DFT results

Within r²SCAN ΔSCF on r²SCAN+rVV10 geometries, a surface Ti atom (bonded to 8 Si, and to N of the adsorbate; 0.1 Å above the adsorbate-free surface's top heavy atom) beside intact adsorbed W(NtBu)2(NMe2)2 on pristine (001) facet of C54-type TiSi₂ (θ = 0.64 nm⁻²) (remark: its lab check passed, but had no case like this; the thin slab distorts; the surface is metastable, as it has a lower form; partly dissociated, with a bond stretched by over 18%; a bond of the surface opens) is found to have a Ti 2p3/2 relative binding energy (substrate line set to zero) of 0.74 eV, a Ti 2p3/2 BE shift from the substrate line (initial-state part only) of 0.98 eV and a screening component of the substrate-referenced titanium 2p3/2 binding-energy shift of -0.24 eV.